First-principles data

Crystal	Symmetry	Case	Functional	Migration barrier for interstitial H⁺ along the easiest path [eV]
Ga2AlP3	Cc	ion: H, by: interstitial, charge: 1, directions: 1	r²SCAN (on a learned potential's structures, which DFT didn't relax again where its forces were small, with any size correction from that potential's own relaxations)	0.64